At the r2SCANh level, ZrTi3N4O2 (Cm) (remark: doubtful: the cell and its end members may not have kept one structure) shows an energy of mixing ΔE_mix (reference states: Ti2N2O and Zr2N2O, both in space group C2/m) of -3.649 meV/atom.